Within PET-OMat-S (machine-learned potential), the (110) surface of MoRuAl [I4mm] (10.4 Å film) is found to have a surface energy of 2.4 J/m².
Ag1 Au1 K2 O4(010) [Amm2, No. 38] (8.6 Å thick) was studied in r²SCAN+D3(BJ)-ATM (remark: doubtful: it includes the strain energy of another functional's geometry), where its surface energy equals 0.3 J/m².
Within PET-MAD-S 1.6 (machine-learned potential), Ge2 La3 Pd1 Sn3(10-10) [P-62m, No. 189] (13.2 Å thick) is found to have a surface energy of 0.7 J/m².
Within PET-OMat-S (machine-learned potential), Ga3 V1(100) [I4/mmm, No. 139] (7.4 Å thick) is found to have a surface energy of 1.3 J/m².
Within HISS, Al6 Ir5 Rh1(010) [Cmmm, No. 65] (19.0 Å thick) (remark: doubtful: it includes the strain energy of another functional's geometry) is found to have a surface energy of 2.2 J/m².
Within rMS-RPBEl, In1 Li2 Mg1(110) [Fm-3m, No. 225] (11.7 Å thick) (remark: doubtful: it includes the strain energy of another functional's geometry) is found to have a surface energy of 0.7 J/m².
Within r²SCAN+SOC, Ge1 Ir1 Ti1(001) [Pnma, No. 62] (14.7 Å thick) (remark: doubtful: it includes the strain energy of another functional's geometry) is found to have a surface energy of 2.2 J/m².
S1 Se2 Sr3(010) [Immm, No. 71] (12.3 Å thick) was studied in HSE06, where its surface energy equals 0.4 J/m².
The (001) surface of Mn2Co [I41/amd] (10.4 Å film) was studied in MEAM (force field) (remark: not the ground state), where its surface energy equals 1.8 J/m².
Within HISS+SOC, the (100) surface of Hg2Zn3S4Se [I-4m2] (7.9 Å film) (remark: doubtful: it includes the strain energy of another functional's geometry) is found to have a surface energy of 0.4 J/m².
The (001) surface of V2Pd3 [Cmcm] (6.5 Å film) was studied in r²SCAN, where its surface energy equals 1.5 J/m².
Within mBEEF, Bi1 Y1 Zr1(100) [I4/mmm, No. 139] (4.3 Å thick) (remark: doubtful: it includes the strain energy of another functional's geometry) is found to have a surface energy of 1.3 J/m².
Within HSE06, ordered InAs0.5Sb0.5(100) [P4/nmm, No. 129] (8.5 Å thick) (remark: doubtful: it includes the strain energy of another functional's geometry) is found to have a surface energy of 0.3 J/m².
ordered Rb0.8K0.2F(100) [I4/mmm, No. 139] (5.9 Å thick) was studied in HISS+SOC (remark: doubtful: it includes the strain energy of another functional's geometry), where its surface energy equals 0.4 J/m².
Bi1 Ni1 Te1(110) [Pmn21, No. 31] (12.7 Å thick) was studied in rVV10 (remark: doubtful: it includes the strain energy of another functional's geometry), where its surface energy equals 0.6 J/m².
The (100) surface of Ti2TaAl9 [C2/m] (13.7 Å film) was studied in EAM (force field), where its surface energy equals 0.9 J/m².
Within HSE06, Al2 Ni1(100) [Immm, No. 71] (7.8 Å thick) (remark: doubtful: it includes the strain energy of another functional's geometry) is found to have a surface energy of 1.5 J/m².
Mo1 Rh2 Zn1(110) [P4/mmm, No. 123] (5.9 Å thick) was studied in r²SCAN+rVV10 (remark: doubtful: it includes the strain energy of another functional's geometry), where its surface energy equals 2.8 J/m².
Hf1 Nb1 Si6 Ti1(110) [Imm2, No. 44] (6.9 Å thick) was studied in PET-OMat-S (machine-learned potential), where its surface energy equals 1.3 J/m².
Within GGA-PBEsol, Ag8 Au1 Pt2(100) [C2/m, No. 12] (21.0 Å thick) is found to have a surface energy of 1.8 J/m².
Within GGA-PBEsol, ordered Cd0.25Zn0.75S0.75Se0.25(010) [Cm, No. 8] (3.9 Å thick) is found to have a surface energy of 0.4 J/m².
Within GGA-PBEsol, Cr5 Rh1(110) [P4/mmm, No. 123] (8.0 Å thick) (remark: doubtful) is found to have a surface energy of 3.1 J/m².
Within HISS, the (010) surface of WIrRh [P21/m] (6.5 Å film) (remark: doubtful: it includes the strain energy of another functional's geometry) is found to have a surface energy of 3.1 J/m².
The (100) surface of Ta4Co5 [I4/mmm] (16.0 Å film) was studied in HSE06 (remark: doubtful: it includes the strain energy of another functional's geometry), where its surface energy equals 3.2 J/m².